Simulation summary

Formula  System  Theory  Saddle-point distance R(H···O) of the bond formed in the reaction [angstrom]  TS bond length of the scissile O-H bond [angstrom]  TS bond length of the scissile Ta-O bond [angstrom]  Lower limit of the transition-state imaginary vibrational frequency [1/cm]
hydroxylated α-Al₂O₃(0001), with 15.3 bridging OH per nm²  reaction O-H* + O-Ta(OH)4* → (O)2Ta(OH)3* + H2O (condensation; following O-H* + TaCl5 → O-TaCl4* + HCl and then O-TaCl4* + H2O → O-TaCl3(OH)* + HCl and then O-TaCl3(OH)* + H2O → O-TaCl2(OH)2* + HCl and then O-TaCl2(OH)2* + H2O → O-TaCl(OH)3* + HCl and then O-TaCl(OH)3* + H2O → O-Ta(OH)4* + HCl; the grafted Ta is bonded to one O and two OH of the surface), 1.37 nm² cell  r²SCAN+rVV10  1.14  1.29  2.20  467